Simulation summary

bare Mo(110), surface Mo atom (bonded to 10 Mo, and to S of the adsorbate; level with the adsorbate-free surface's top heavy atom; one of 2 alike) beside reacted MeSH (split into CH3S (on Mo) and H (on Mo)), coverage 0.89 per nm² by r2SCAN on r2SCAN+rVV10 geometries (remark: other products may be lower) → Bader effective charge of molybdenum in the ground state 0.12 e, Bader atomic charge q(Mo) in the core-hole final state, hole charge counted -0.32 e